- trigonal Ta₄MoSi₃C₈ (No. 156): HSE06 hybrid DFT (remark: doubtful: it includes the strain energy of another functional's geometry) E_f 0.12 eV/atom
- trigonal WSSe (No. 156), +1.5% biaxial strain parallel to (0001), zero out-of-plane strain: HSE06+D3 CBM effective mass 0.35 m0